First-principles data

According to mBEEF, FrNa2P (Pmmn) has an electron effective mass m* of 0.15 m_e.